Simulation summary

Crystal	Space group	Case	Method	Result
BaSr2RuSb2O6	P3m1	-	HSE06 hybrid DFT	density of states within about 0.4 eV of the Fermi level 0.215 states/eV per atom
VPt2S4Te2	P-1	neutral antisite Te on the vanadium sublattice, 36 atoms/cell	rVV10	density of states within about 0.4 eV of the Fermi level 0.342 states/eV per atom; spin polarisation near the Fermi level 38.98 %; net spin moment of the cell 4.795 μB; largest spin moment on one atom 1.442 μB